DFT results

MoFe4 (space group I4/m)
functional: PBEsol+DMFT
long-time d-shell moment in the paramagnet (maximum over sites): 1.536 μ_B
instantaneous d-shell moment (maximum over sites): 2.223 μ_B

Zr3Pd3GeSi2 (space group Imm2)
functional: PBEsol+DMFT
long-time d-shell moment in the paramagnet (maximum over sites): 0.002 μ_B
instantaneous d-shell moment (maximum over sites): 0.850 μ_B

LaCoSb2 (space group P4/nmm)
functional: PBEsol+DMFT
long-time d-shell moment in the paramagnet (maximum over sites): 0.704 μ_B
instantaneous d-shell moment (maximum over sites): 1.516 μ_B
mass enhancement factor: 2.225

MnGa2SbO8 (space group Cmmm), neutral missing O atom (v(O)) (next to 2 Ga and 1 Sb), 24-atom cell
functional: PBEsol+DMFT
long-time d-shell moment in the paramagnet (maximum over sites): 2.989 μ_B
instantaneous d-shell moment (maximum over sites): 3.183 μ_B

Ca2PtPd3Ga4 (space group P-4m2), neutral Ca-on-Pd antisite (5-fold site), 30-atom cell
functional: PBEsol+DMFT
long-time d-shell moment in the paramagnet (maximum over sites): 0.025 μ_B
instantaneous d-shell moment (maximum over sites): 0.714 μ_B

LiMnPO5 (space group P-1), neutral missing Mn atom (v(Mn)) (site 2 of 2), 32-atom cell
functional: PBEsol+DMFT
long-time d-shell moment in the paramagnet (maximum over sites): 2.530 μ_B
instantaneous d-shell moment (maximum over sites): 2.852 μ_B

CoPd5As (space group P4/mmm), neutral As self-interstitial (As(i)), 28-atom cell
functional: PBEsol+DMFT
long-time d-shell moment in the paramagnet (maximum over sites): 1.896 μ_B
instantaneous d-shell moment (maximum over sites): 2.021 μ_B

WCr3 (space group Fm-3m), (110) surface, 6.2 Å film
functional: PBEsol+DMFT
long-time d-shell moment in the paramagnet (maximum over sites): 0.689 μ_B
instantaneous d-shell moment (maximum over sites): 2.297 μ_B
mass enhancement factor: 1.448

Pd3Te2 (space group Ibam), (010)-oriented surface, 5.5 Å film
functional: PBEsol+DMFT
long-time d-shell moment in the paramagnet (maximum over sites): 0.037 μ_B
instantaneous d-shell moment (maximum over sites): 0.741 μ_B
mass enhancement factor: 1.052

RuCu3O6 (space group R-3), Os-on-Ru substitution (Os(Ru)) (site 2 of 2), 1 in 4
functional: PBEsol+DMFT
long-time d-shell moment in the paramagnet (maximum over sites): 1.771 μ_B
instantaneous d-shell moment (maximum over sites): 2.329 μ_B

TiAu3Zn2 (space group P4/mmm)
functional: PBEsol+DMFT
long-time d-shell moment in the paramagnet (maximum over sites): 0.564 μ_B
instantaneous d-shell moment (maximum over sites): 1.732 μ_B

MnCo4Ga3 (space group R-3m), Ge-on-Ga substitution (Ge(Ga)) (14-fold site), 1 in 12
functional: PBEsol+DMFT
long-time d-shell moment in the paramagnet (maximum over sites): 3.385 μ_B
instantaneous d-shell moment (maximum over sites): 3.574 μ_B

Co2Ni3As2, (010) film, about 11 Å thick (on the ordered crystal's own axes)
functional: PBEsol+DMFT
long-time d-shell moment in the paramagnet (maximum over sites): 1.167 μ_B
instantaneous d-shell moment (maximum over sites): 1.654 μ_B
mass enhancement factor: 2.683

MnSnS4 (space group P2/m), sheet, 3 layers
functional: PBEsol+DMFT
long-time d-shell moment in the paramagnet (maximum over sites): 3.129 μ_B
instantaneous d-shell moment (maximum over sites): 3.366 μ_B

TaVPd6 (space group P4/mmm), Ti-on-vanadium substitution (Ti(V)), 1 in 4
functional: PBEsol+DMFT
long-time d-shell moment in the paramagnet (maximum over sites): 2.856 μ_B
instantaneous d-shell moment (maximum over sites): 3.095 μ_B

FePS (space group P21/c)
functional: PBEsol+DMFT
long-time d-shell moment in the paramagnet (maximum over sites): 0.000 μ_B
instantaneous d-shell moment (maximum over sites): 1.570 μ_B

Ba2MnO3 (space group C2/c)
functional: PBEsol+DMFT
remark: not the ground state
long-time d-shell moment in the paramagnet (maximum over sites): 4.753 μ_B
instantaneous d-shell moment (maximum over sites): 4.779 μ_B

ZrNb2MoS8 (space group P3m1), neutral Mo antisite on the Nb site (Mo(Nb)) (site 2 of 2), 36-atom cell
functional: PBEsol+DMFT
long-time d-shell moment in the paramagnet (maximum over sites): 0.268 μ_B
instantaneous d-shell moment (maximum over sites): 1.768 μ_B

Fe3CoN4 (space group P-43m)
functional: PBEsol+DMFT
long-time d-shell moment in the paramagnet (maximum over sites): 0.254 μ_B
instantaneous d-shell moment (maximum over sites): 1.835 μ_B
mass enhancement factor: 1.409

CoTl2GeO6 (space group R3), Pb-on-Tl substitution (Pb(Tl)) (site 2 of 2), 1 in 8
functional: PBEsol+DMFT
long-time d-shell moment in the paramagnet (maximum over sites): 2.838 μ_B
instantaneous d-shell moment (maximum over sites): 2.872 μ_B

Fe15Ni (space group Pm-3m), neutral missing Fe atom (v(Fe)) (site 1 of 4), 32-atom cell
functional: PBEsol+DMFT
long-time d-shell moment in the paramagnet (maximum over sites): 2.140 μ_B
instantaneous d-shell moment (maximum over sites): 2.559 μ_B

TaTi2O6 (space group P-31m), (11-20) surface, 7.4 Å film
functional: PBEsol+DMFT
long-time d-shell moment in the paramagnet (maximum over sites): 0.624 μ_B
instantaneous d-shell moment (maximum over sites): 1.335 μ_B
mass enhancement factor: 1.461

cubic BaFeO3 (space group Pm-3m), Lu-on-Ba substitution (Lu(Ba)), 1 in 8
functional: PBEsol+DMFT
long-time d-shell moment in the paramagnet (maximum over sites): 3.847 μ_B
instantaneous d-shell moment (maximum over sites): 3.996 μ_B

Mg3MnN3 (space group P-3), neutral interstitial H atom (H(i)), 42-atom cell
functional: PBEsol+DMFT
long-time d-shell moment in the paramagnet (maximum over sites): 2.516 μ_B
instantaneous d-shell moment (maximum over sites): 2.888 μ_B

LaScTiRuO6 (space group R3)
functional: PBEsol+DMFT
long-time d-shell moment in the paramagnet (maximum over sites): 0.000 μ_B
instantaneous d-shell moment (maximum over sites): 1.137 μ_B

tantalum phosphide (space group I41md), Mn-on-Ta substitution (Mn(Ta)), 10% Mn
functional: PBEsol+DMFT
long-time d-shell moment in the paramagnet (maximum over sites): 2.158 μ_B
instantaneous d-shell moment (maximum over sites): 2.886 μ_B

D03 Fe3Ge, Sb-on-Ge substitution (Sb(Ge)), 1 in 8
functional: PBEsol+DMFT
long-time d-shell moment in the paramagnet (maximum over sites): 2.426 μ_B
instantaneous d-shell moment (maximum over sites): 2.658 μ_B

Fe2Ir5Ni2 (space group C2/m), (100)-oriented surface, 10.5 Å film
functional: PBEsol+DMFT
remark: not the ground state
long-time d-shell moment in the paramagnet (maximum over sites): 2.641 μ_B
instantaneous d-shell moment (maximum over sites): 2.851 μ_B

Sr2NiCuSb2 (space group P-6m2), Fe-on-Ni substitution (Fe(Ni)), 1 in 4
functional: PBEsol+DMFT
long-time d-shell moment in the paramagnet (maximum over sites): 2.761 μ_B
instantaneous d-shell moment (maximum over sites): 2.843 μ_B

MnFeB3 (space group Cmcm), (001) surface, 7.4 Å film
functional: PBEsol+DMFT
long-time d-shell moment in the paramagnet (maximum over sites): 2.569 μ_B
instantaneous d-shell moment (maximum over sites): 2.962 μ_B

BaCrP2O7 (space group P-1)
functional: PBEsol+DMFT
long-time d-shell moment in the paramagnet (maximum over sites): 3.924 μ_B
instantaneous d-shell moment (maximum over sites): 3.968 μ_B

BaNiSe2O8 (space group R-3), neutral missing O atom (v(O)) (3-fold site), 36-atom cell
functional: PBEsol+DMFT
long-time d-shell moment in the paramagnet (maximum over sites): 1.885 μ_B
instantaneous d-shell moment (maximum over sites): 1.919 μ_B